Calculated properties

Task: estimate the r2SCAN+rVV10 result for Fm-3m NaCl(100) on P213 ZrOS(100).
Answer: work of separation per unit area 0.887 J/m^2, d_min (film–substrate) 2.41 Å and interface dipole barrier -0.594 eV

Q: What does r2SCAN+rVV10 give for monoclinic Nb₂O₅(100)/orthorhombic AlInN₂(010) [wurtzite (10-10)]?
A: The work of separation per unit area is 1.27 J/m^2, the d_min (film–substrate) is 2.10 Å and the interface dipole barrier is 1.41 eV.

Q: What does r2SCAN+rVV10 give for cubic Cs₂TeCl₆(110)/cubic PbSe(110)?
A: The work of separation per unit area is 0.382 J/m^2, the d_min (film–substrate) is 2.53 Å and the interface dipole barrier is 0.118 eV.

Task: estimate the r2SCAN+rVV10 result for hexagonal GdInO₃(112̄0)/tetragonal CuGaS₂(101).
Answer: work of separation per unit area 0.938 J/m^2, d_min (film–substrate) 1.87 Å and interface dipole barrier -1.25 eV

Task: estimate the r2SCAN+rVV10 with HSE06 band edges result for an orthorhombic NiGe(101)/cubic PbSe(110) stack (remark: this method failed a lab check: a barrier's change between two metals on one substrate).
Answer: Schottky barrier Φ_p 0.308 eV

Task: estimate the DFT-r2SCAN result for YSc3O6 [Ia-3].
Answer: incompressibility 175 GPa

Q: What does r2SCAN+rVV10 give for cubic Ag(100)/orthorhombic SrZnO₂(100), coincidence cell 4 (remark: this method failed a lab check: work of separation)?
A: The work of separation per unit area is 0.702 J/m^2.

Task: estimate the r2SCAN+rVV10 result for orthorhombic MoO₃(100)/trigonal CaZn₂P₂(101̄1).
Answer: work of separation per unit area 0.755 J/m^2, d_min (film–substrate) 2.06 Å and interface dipole barrier 2.30 eV